Computed values

When WHf₂Lu₆C₈ (P3̄1m) is calculated with r²SCAN, the net moment is 0.0 μB/atom.

When beta-SiB₃ is calculated with HSE06, the net moment is 0.0 μB/atom.

When InCo₂Sm (Pmma) is calculated with r²SCAN (remark: 4f moments left out; the magnetic order is undecided), the net moment is 0.0 μB/atom.

When Na₂Si₂O₅ (P2/c) is calculated with r²SCAN+rVV10, the net moment is 0.0 μB/atom.

When SnIn₄Te₄ (I4̄3m) is calculated with r²SCAN+rVV10, the net moment is 0.0 μB/atom.

When α-GaAgO₂ (R3̄m) is calculated with r²SCAN, the net moment is 0.0 μB/atom.

We ran r²SCAN on Ni2Te (R3m) and found that its net moment is 0.0 μB/atom.

When ZrSrTeO₆ (P312) is calculated with r²SCAN, the net moment is 0.0 μB/atom.